Calculated properties

Task: estimate the r2SCAN+rVV10 shifted to the HSE06 gap result for C15H13Cl2NOS in P-1, No. 2.
Answer: long-wavelength index of refraction 2.03, electronic part of the relative permittivity (εel) 4.13, index of refraction at 589 nm 2.44, optical birefringence (λ → ∞) 0.926, birefringence at 589 nm 1.746 and direct-transition absorption onset at α = 1 × 10⁴ cm⁻¹ 2.42 eV

Q: What does r2SCAN shifted to the HSE06 gap give for Ca4Hf4O11 in Pm?
A: The long-wavelength index of refraction is 2.20, the electronic part of the relative permittivity (εel) is 4.83, the index of refraction at 589 nm is 2.41, the optical birefringence (λ → ∞) is 0.053, the birefringence at 589 nm is 0.188 and the direct-transition absorption onset at α = 1 × 10⁴ cm⁻¹ is 1.55 eV.

Q: What does r2SCAN shifted to the HSE06 gap give for NaGeAsO5 in C2/c?
A: The long-wavelength index of refraction is 1.82, the electronic part of the relative permittivity (εel) is 3.32, the index of refraction at 589 nm is 1.85, the optical birefringence (λ → ∞) is 0.032, the birefringence at 589 nm is 0.035 and the V-number is 39.

Q: What does r2SCAN+rVV10 shifted to the HSE06 gap give for C16H16N2O5S in P2_1, No. 4?
A: The long-wavelength index of refraction is 1.75, the electronic part of the relative permittivity (εel) is 3.08, the index of refraction at 589 nm is 1.80, the optical birefringence (λ → ∞) is 0.142, the birefringence at 589 nm is 0.166 and the V-number is 23.

Task: estimate the r2SCAN+rVV10 shifted to the HSE06 gap result for Cs2KCu3P2 in R-3m.
Answer: long-wavelength index of refraction 2.53, electronic part of the relative permittivity (εel) 6.38, index of refraction at 589 nm 2.99, optical birefringence (λ → ∞) 0.160, birefringence at 589 nm 0.367 and direct-transition absorption onset at α = 1 × 10⁴ cm⁻¹ 2.17 eV

Task: estimate the r2SCAN+U+rVV10 shifted to the HSE06 gap result for HgFe2Br8 in C2/m.
Answer: long-wavelength index of refraction 2.10, electronic part of the relative permittivity (εel) 4.41, index of refraction at 589 nm 2.31, optical birefringence (λ → ∞) 0.154, birefringence at 589 nm 0.248 and direct-transition absorption onset at α = 1 × 10⁴ cm⁻¹ 2.57 eV

Task: estimate the r2SCAN+rVV10 shifted to the HSE06 gap result for Rb(H2S)(SH) in P-1.
Answer: long-wavelength index of refraction 1.80, electronic part of the relative permittivity (εel) 3.24, index of refraction at 589 nm 1.85, optical birefringence (λ → ∞) 0.198, birefringence at 589 nm 0.229 and V-number 25

Task: estimate the r2SCAN shifted to the HSE06 gap result for KY(SO4)2 in R-3.
Answer: long-wavelength index of refraction 1.59, electronic part of the relative permittivity (εel) 2.53, index of refraction at 589 nm 1.60, optical birefringence (λ → ∞) 0.014, birefringence at 589 nm 0.014 and V-number 76